First-principles data

We ran r²SCAN on monoclinic Zn2RuLa2 in C2/m (remark: metallic, and in good metals electrons carry most of the heat) and found that its bulk/shear modulus ratio is 4.57, its longitudinal wave speed cL is 3.22 km s⁻¹, its sound velocity vT (shear mode) is 1.33 km s⁻¹, its mean sound velocity vm is 1.50 km s⁻¹, its θ_Debye is 154 K and its glass limit of κ_lat is 0.39 W m-1 K-1. When hexagonal VNbSe4 in P-6m2 is calculated with r2SCAN+rVV10 (remark: metallic, and in good metals electrons carry most of the heat), the bulk/shear modulus ratio is 1.79, the longitudinal wave speed cL is 3.58 km s⁻¹, the sound velocity vT (shear mode) is 2.03 km s⁻¹, the mean sound velocity vm is 2.25 km s⁻¹, the θ_Debye is 241 K and the glass limit of κ_lat is 0.55 W m-1 K-1. When rhombohedral Ni7Sr3B2 in R-3m is calculated with r²SCAN (remark: metallic, and in good metals electrons carry most of the heat), the bulk/shear modulus ratio is 2.09, the longitudinal wave speed cL is 4.86 km s⁻¹, the sound velocity vT (shear mode) is 2.63 km s⁻¹, the mean sound velocity vm is 2.93 km s⁻¹, the θ_Debye is 359 K and the glass limit of κ_lat is 0.95 W m-1 K-1. When trigonal Ni2ScLaGe2 in P-3m1 is calculated with r²SCAN (remark: metallic, and in good metals electrons carry most of the heat), the bulk/shear modulus ratio is 1.73, the longitudinal wave speed cL is 5.35 km s⁻¹, the sound velocity vT (shear mode) is 3.05 km s⁻¹, the mean sound velocity vm is 3.39 km s⁻¹, the θ_Debye is 385 K and the glass limit of κ_lat is 0.92 W m-1 K-1.